Simulation summary

LiSePS (Pm); PET-OMAD-S (machine-learned potential); modulus of rigidity (Hill average): 22.57 GPa; Young's modulus E in the Hill approximation: 55.29 GPa; polycrystalline Poisson's ratio ν (Hill average): 0.225; longitudinal wave speed cL in a polycrystal: 4.346 km s⁻¹; transverse sound velocity vt of the polycrystalline aggregate: 2.588 km s⁻¹; Debye temperature from elastic constants: 323.4 K
CsRbK2Se2 (P4mm, #99); LDA; modulus of rigidity (Hill average): 9.05 GPa; Young's modulus E in the Hill approximation: 23.88 GPa; elastic modulus C11: 35.29 GPa; elastic modulus C12: 10.93 GPa; elastic modulus C13: 17.45 GPa
AgMgBO3 (P-1, #2); SevenNet-0 (machine-learned potential); modulus of rigidity (Hill average): 33.09 GPa; Young's modulus E in the Hill approximation: 89.52 GPa; polycrystalline Poisson's ratio ν (Hill average): 0.352; longitudinal wave speed cL in a polycrystal: 5.598 km s⁻¹; transverse sound velocity vt of the polycrystalline aggregate: 2.672 km s⁻¹; Debye temperature from elastic constants: 397.5 K
Ti3ZnAl2 (Cmmm, #65); PET-OMAD-S (machine-learned potential); modulus of rigidity (Hill average): 50.85 GPa; Young's modulus E in the Hill approximation: 131.9 GPa; polycrystalline Poisson's ratio ν (Hill average): 0.297; longitudinal wave speed cL in a polycrystal: 6.108 km s⁻¹; transverse sound velocity vt of the polycrystalline aggregate: 3.285 km s⁻¹; Debye temperature from elastic constants: 438.5 K
Sr2CN2BrI (Cm, #8); PET-MAD-S 1.6 (machine-learned potential); modulus of rigidity (Hill average): 13.41 GPa; Young's modulus E in the Hill approximation: 34.63 GPa; polycrystalline Poisson's ratio ν (Hill average): 0.291; longitudinal wave speed cL in a polycrystal: 3.409 km s⁻¹; transverse sound velocity vt of the polycrystalline aggregate: 1.851 km s⁻¹; Debye temperature from elastic constants: 208.7 K
TiCu2 (P6/mmm, #191); EAM (force field); modulus of rigidity (Hill average): 43.32 GPa; Young's modulus E in the Hill approximation: 114.0 GPa; elastic modulus C11: 190.6 GPa; elastic modulus C12: 78.91 GPa; elastic modulus C13: 48.04 GPa; elastic modulus C33: 200.4 GPa
MoCuAl (I4mm); PET-OMAD-S (machine-learned potential); modulus of rigidity (Hill average): 54.01 GPa; Young's modulus E in the Hill approximation: 146.3 GPa; elastic modulus C11: 281.5 GPa; elastic modulus C12: 99.76 GPa; elastic modulus C13: 140.4 GPa; elastic modulus C33: 194.3 GPa
In3Ga3AlP7 (R3m, #160); PET-MAD-S 1.6 (machine-learned potential); modulus of rigidity (Hill average): 38.79 GPa; Young's modulus E in the Hill approximation: 98.59 GPa; elastic modulus C11: 129.1 GPa; elastic modulus C12: 45.36 GPa; elastic modulus C13: 37.43 GPa; elastic modulus C33: 146.7 GPa
GaB4P4Sb (Imm2, #44); PET-OMAD-S (machine-learned potential); modulus of rigidity (Hill average): 85.85 GPa; Young's modulus E in the Hill approximation: 210.9 GPa; polycrystalline Poisson's ratio ν (Hill average): 0.228; empirically predicted hardness HV: 12.96 GPa; longitudinal wave speed cL in a polycrystal: 7.618 km s⁻¹; transverse sound velocity vt of the polycrystalline aggregate: 4.521 km s⁻¹
HfMoC (P31m, #157); PET-OMat-S (machine-learned potential); modulus of rigidity (Hill average): 95.15 GPa; Young's modulus E in the Hill approximation: 250.0 GPa; elastic modulus C11: 344.4 GPa; elastic modulus C12: 147.0 GPa; elastic modulus C13: 172.8 GPa; elastic modulus C33: 342.2 GPa
NiIn2SnBi (P3m1); PET-OMat-S (machine-learned potential); modulus of rigidity (Hill average): 14.75 GPa; Young's modulus E in the Hill approximation: 40.09 GPa; elastic modulus C11: 66.02 GPa; elastic modulus C12: 39.40 GPa; elastic modulus C13: 40.19 GPa; elastic modulus C33: 57.24 GPa
SrZrF6 (Fm-3m, #225); GGA-PBEsol; modulus of rigidity (Hill average): 18.95 GPa; Young's modulus E in the Hill approximation: 50.56 GPa; polycrystalline Poisson's ratio ν (Hill average): 0.334
Ti3Fe (Immm, #71); PET-OMat-S (machine-learned potential); modulus of rigidity (Hill average): 65.36 GPa; Young's modulus E in the Hill approximation: 168.1 GPa; polycrystalline Poisson's ratio ν (Hill average): 0.286; longitudinal wave speed cL in a polycrystal: 6.280 km s⁻¹; transverse sound velocity vt of the polycrystalline aggregate: 3.437 km s⁻¹; Debye temperature from elastic constants: 463.0 K
Ta3Ir2NiZnAl2 (Amm2, #38); MACE-MPA-0 (machine-learned potential); modulus of rigidity (Hill average): 77.20 GPa; Young's modulus E in the Hill approximation: 205.5 GPa; polycrystalline Poisson's ratio ν (Hill average): 0.331; longitudinal wave speed cL in a polycrystal: 4.774 km s⁻¹; transverse sound velocity vt of the polycrystalline aggregate: 2.399 km s⁻¹; Debye temperature from elastic constants: 323.3 K
Zn3HgS3Te (Pmm2, #25); Stillinger-Weber (force field); modulus of rigidity (Hill average): 21.42 GPa; Young's modulus E in the Hill approximation: 59.07 GPa; polycrystalline Poisson's ratio ν (Hill average): 0.379; longitudinal wave speed cL in a polycrystal: 4.435 km s⁻¹; transverse sound velocity vt of the polycrystalline aggregate: 1.959 km s⁻¹; Debye temperature from elastic constants: 231.2 K
Zn4S2SeTe (R3m); PET-MAD-S 1.6 (machine-learned potential); modulus of rigidity (Hill average): 30.77 GPa; Young's modulus E in the Hill approximation: 79.25 GPa; elastic modulus C11: 108.9 GPa; elastic modulus C12: 41.20 GPa; elastic modulus C13: 35.19 GPa; elastic modulus C33: 119.5 GPa
MnFe2Ni3 (P2/m); MEAM (force field); modulus of rigidity (Hill average): 38.63 GPa; Young's modulus E in the Hill approximation: 107.8 GPa; polycrystalline Poisson's ratio ν (Hill average): 0.395; longitudinal wave speed cL in a polycrystal: 5.217 km s⁻¹; transverse sound velocity vt of the polycrystalline aggregate: 2.171 km s⁻¹; Debye temperature from elastic constants: 323.2 K
ScMn2Si2 (I4/mmm, #139); r²SCAN (remark: doubtful); modulus of rigidity (Hill average): 78.66 GPa; Young's modulus E in the Hill approximation: 196.3 GPa; elastic modulus C11: 196.7 GPa; elastic modulus C12: 116.6 GPa; elastic modulus C13: 75.63 GPa; elastic modulus C33: 240.2 GPa
Li2TiF6 (P-31m); GGA-PBEsol; modulus of rigidity (Hill average): 40.91 GPa; Young's modulus E in the Hill approximation: 101.1 GPa; elastic modulus C11: 107.4 GPa; elastic modulus C12: 31.52 GPa; elastic modulus C13: 42.45 GPa
Mg2RuIn (P63/mmc); MACE-MPA-0 (machine-learned potential); modulus of rigidity (Hill average): 26.29 GPa; Young's modulus E in the Hill approximation: 70.25 GPa; elastic modulus C11: 130.7 GPa; elastic modulus C12: 98.47 GPa; elastic modulus C13: 21.34 GPa; elastic modulus C33: 119.8 GPa
Zr2WIn (P4/mmm, #123); PET-OMat-S (machine-learned potential); modulus of rigidity (Hill average): 50.49 GPa; Young's modulus E in the Hill approximation: 132.1 GPa; elastic modulus C11: 194.1 GPa; elastic modulus C12: 97.57 GPa; elastic modulus C13: 87.68 GPa; elastic modulus C33: 128.5 GPa
Ca2AsF (Pmmn, #59); SevenNet-l3i5 (machine-learned potential); modulus of rigidity (Hill average): 27.12 GPa; Young's modulus E in the Hill approximation: 68.51 GPa; highest Γ-point phonon frequency of the simulation cell: 271.1 cm^-1; polycrystalline Poisson's ratio ν (Hill average): 0.263; longitudinal wave speed cL in a polycrystal: 5.186 km s⁻¹; transverse sound velocity vt of the polycrystalline aggregate: 2.940 km s⁻¹
Be2ZnHgS4 (P-42m, #111); PET-OMat-S (machine-learned potential); modulus of rigidity (Hill average): 35.58 GPa; Young's modulus E in the Hill approximation: 92.05 GPa; elastic modulus C11: 104.6 GPa; elastic modulus C12: 54.17 GPa; elastic modulus C13: 59.42 GPa; elastic modulus C33: 114.9 GPa
ZrTa2Nb2 (C2/m, #12); PET-OMAD-S (machine-learned potential); modulus of rigidity (Hill average): 22.17 GPa; Young's modulus E in the Hill approximation: 63.17 GPa; polycrystalline Poisson's ratio ν (Hill average): 0.424; longitudinal wave speed cL in a polycrystal: 3.816 km s⁻¹; transverse sound velocity vt of the polycrystalline aggregate: 1.383 km s⁻¹; Debye temperature from elastic constants: 177.4 K